First-principles data

ωB97M-V/SMD//B3LYP-D4 with 12 explicit outer waters predicts that Ge(H$_2$PO$_4$)(H$_2$O)$_2$⁺ (aq) (trigonal pyramidal, singlet, ligand bound by 1 phosphoryl O, protonated at phosphoryl O ×2; ligand, in any protonation state: phosphate) has a sum of IAO charges on the outer-shell water molecules of 0.46 e.

ωB97M-V/SMD//B3LYP-D4 with 12 explicit outer waters predicts that aqueous-phase [Sb(C$_3$H$_2$O$_4$)(OH)$_4$]− (octahedral, singlet, ligand bound by 2 carboxyl O; ligand, in any protonation state: malonate) has a sum of IAO charges on the outer-shell water molecules of -0.33 e.

ωB97M-V/SMD//B3LYP-D4 with 12 explicit outer waters gives V(C$_3$H$_2$O$_4$)(H$_2$O)$_4$⁺ (aq) (octahedral, triplet, ligand bound by 2 carboxyl O; ligand, in any protonation state: malonate) a sum of IAO charges on the outer-shell water molecules of 0.52 e.

ωB97M-V/SMD//B3LYP-D4 with 12 explicit outer waters gives the aqueous [AsO(PO$_4$)(OH)]³⁻ ion (trigonal pyramidal, singlet, ligand bound by 1 phosphoryl O; ligand, in any protonation state: phosphate) a sum of IAO charges on the outer-shell water molecules of -0.96 e.

ωB97M-V/SMD//B3LYP-D4 with 12 explicit outer waters gives the dication [Ga(C$_5$H$_8$NO$_2$)(H$_2$O)$_4$]²⁺ in water (octahedral, singlet, ligand bound by 1 amine N and 1 carboxyl O; ligand, in any protonation state: L-prolinate) a sum of IAO charges on the outer-shell water molecules of 0.59 e.

ωB97M-V/SMD//B3LYP-D4 with 12 explicit outer waters predicts that the dication [Ga(C$_3$H$_4$N$_2$)$_2$(OH)(H$_2$O)$_3$]²⁺ in water (octahedral, singlet, ligand bound by 2 ring N, protonated at ring N ×2; ligand, in any protonation state: imidazole) has a sum of IAO charges on the outer-shell water molecules of 0.43 e.

ωB97M-V/SMD//B3LYP-D4 with 12 explicit outer waters gives Ce(C$_2$H$_6$O$_7$P$_2$)(OH)(H$_2$O)$_5$⁺ (aq) (dodecahedral, singlet, ligand bound by 2 phosphoryl O, protonated at alcohol O and phosphoryl O ×2; ligand, in any protonation state: 1-hydroxyethane-1,1-diphosphonate) a sum of IAO charges on the outer-shell water molecules of 0.49 e.

ωB97M-V/SMD//B3LYP-D4 with 12 explicit outer waters predicts that RuI(H$_2$O)$_5$⁺ (aq) (octahedral structure, 2S + 1 = 1) has a sum of IAO charges on the outer-shell water molecules of 0.44 e.

ωB97M-V/SMD//B3LYP-D4 with 12 explicit outer waters predicts that aqueous [WO2(C2HO4)(C2O4)(H2O)]⁻ (octahedral, singlet, ligand bound by 3 carboxyl O, protonated at carboxyl O; ligand, in any protonation state: oxalate) (remark: a species may have a lower form) has a sum of IAO charges on the outer-shell water molecules of -0.06 e.

ωB97M-V/SMD//B3LYP-D4 with 12 explicit outer waters gives aqueous-phase [WO$_2$(H$_2$PO$_4$)$_2$(OH)(H$_2$O)]− (octahedral, singlet, ligand bound by 2 phosphoryl O, protonated at phosphoryl O ×4; ligand, in any protonation state: phosphate) a sum of IAO charges on the outer-shell water molecules of 0.04 e.

ωB97M-V/SMD//B3LYP-D4 with 12 explicit outer waters predicts that the dication [La(NH$_2$OH)(OH)(H$_2$O)$_6$]²⁺ in water (square antiprismatic, singlet, ligand bound by 1 amine N, protonated at O on N; ligand, in any protonation state: hydroxylamine) has a sum of IAO charges on the outer-shell water molecules of 0.28 e.

ωB97M-V/SMD//B3LYP-D4 with 12 explicit outer waters predicts that the dication [Sn(C$_2$H$_3$N$_3$)$_2$(H$_2$O)$_3$]²⁺ in water (roughly square pyramidal, singlet, ligand bound by 2 ring N, protonated at ring N ×2; ligand, in any protonation state: 1,2,4-triazole) has a sum of IAO charges on the outer-shell water molecules of 0.36 e.

ωB97M-V/SMD//B3LYP-D4 with 12 explicit outer waters predicts that Ce(SO$_3$)(H$_2$O)$_7$⁺ (aq) (square antiprismatic, doublet, ligand bound by 1 O; ligand, in any protonation state: sulfite) has a sum of IAO charges on the outer-shell water molecules of 0.14 e.

ωB97M-V/SMD//B3LYP-D4 with 12 explicit outer waters predicts that aqueous [Fe(C7H5O2)(H2O)5]²⁺ (octahedral, sextet, ligand bound by 1 carboxyl O; ligand, in any protonation state: benzoate) has a sum of IAO charges on the outer-shell water molecules of 0.76 e.

ωB97M-V/SMD//B3LYP-D4 with 12 explicit outer waters predicts that aqueous [Ti(H2PO4)(H3PO4)(OH)(H2O)3]²⁺ (octahedral, singlet, ligand bound by 2 phosphoryl O, protonated at phosphoryl O ×5; ligand, in any protonation state: phosphate) has a sum of IAO charges on the outer-shell water molecules of 1.00 e.

ωB97M-V/SMD//B3LYP-D4 with 12 explicit outer waters predicts that aqueous [Pt(C5H7O2)(OH)(H2O)] (square planar, singlet, ligand bound by 2 carbonyl O; ligand, in any protonation state: acetylacetonate) has a sum of IAO charges on the outer-shell water molecules of -0.12 e.